With r²SCAN, we obtain for ZrCdTl2 (P4/mmm) a density ρ of 11.15 g/cm^3, an atomisation energy per atom of 2.79 eV per atom and a total DOS at the Fermi energy of 0.37 per eV per atom.